At the r²SCAN level, orthorhombic SrSO4 [Pnma, #62] shows an electron band mass of 0.50 m_e.
At the r²SCAN level, monoclinic LiSr2OsN4 [P21/m, #11] shows an electron band mass of 4.00 m_e.
According to r²SCAN, triclinic BaCaLaSbO6 [P-1, #2] has an electron band mass of 0.71 m_e.
According to r2SCAN+rVV10, triclinic C13H20N2O [P-1, #2] has an electron band mass of 10.00 m_e.
At the r²SCAN level, HgB4O6F2 [P-1] shows an electron band mass of 1.10 m_e.
At the r2SCAN+rVV10 level, monoclinic K2PbNpCl8 [P2/m, #10] shows an electron band mass of 11.00 m_e.
According to r2SCAN+rVV10, orthorhombic Sr3AsN [Imma, #74] has an electron band mass of 0.42 m_e.
At the r2SCAN+rVV10 level, monoclinic Mn2PtSe6 [C2/m, #12] shows an electron band mass of 1.10 m_e.
According to r2SCAN+rVV10, hexagonal CsTiAt3 [P63/mmc, #194] has an electron band mass of 3.00 m_e.
According to r2SCAN+rVV10, orthorhombic C4H9FNO3P [P212121, #19] has an electron band mass of 1.00 m_e.
At the r2SCAN+rVV10 level, orthorhombic C2H8Hg3NSb3Se8 [Aem2, #39] shows an electron band mass of 0.93 m_e.
According to r2SCAN+U, rhombohedral Na2MgMn2O6 [R-3, #148] has an electron band mass of 3.20 m_e.
According to r²SCAN, K2(H6TeO6)(SeO4) [C2/c] has an electron band mass of 0.71 m_e.
According to r²SCAN, trigonal NaPtPuO6 [P-31c, #163] has an electron band mass of 5.60 m_e.
According to r2SCAN+rVV10, monoclinic CsAlP2TeS6 [C2, #5] has an electron band mass of 1.60 m_e.
At the r²SCAN level, monoclinic NaVCl2F4 [C2/m, #12] shows an electron band mass of 5.90 m_e.
According to r²SCAN, monoclinic LiAgGaF5 [C2/c, #15] has an electron band mass of 0.58 m_e.
At the r²SCAN level, triclinic CsHS2O7 [P-1, #2] shows an electron band mass of 0.60 m_e.
At the r2SCAN+rVV10 level, monoclinic Rb3Ba2USe6 [C2/m, #12] shows an electron band mass of 6.60 m_e.
At the r2SCAN+U level, monoclinic BaMn2FeSi2O9 [C2, #5] shows an electron band mass of 4.50 m_e.
At the r2SCAN+rVV10 level, monoclinic Ba3Al2As4 [C2/c, #15] shows an electron band mass of 0.93 m_e.
According to r2SCAN+U+rVV10, cubic Cs2ZnMnCl6 [Fm-3m, #225] has an electron band mass of 0.34 m_e.
According to r2SCAN+rVV10, C14S4F8 [P21/c] has an electron band mass of 3.70 m_e.
At the r²SCAN level, SrMnPtO6 [P312] shows an electron band mass of 2.90 m_e.